Calculations on hexagonal 4H-SiC with Al at a doping level of 10^17 cm⁻³ (growth conditions: 2175 °C, anion share 1) with VASP (PBEsol with hybrid band edges) yield a log₁₀(p/cm⁻³) of 15.16, a log10 of the number of compensating elementary charges per cm³ of 14.93 and a solute supersaturation Δμ of -2.22 eV.